* BaAl2SiS6 (Cc): r2SCAN+rVV10 magnetic moment 0.00 μB per atom
* CoMnF6 (C2): r2SCAN+U magnetic moment 0.00 μB per atom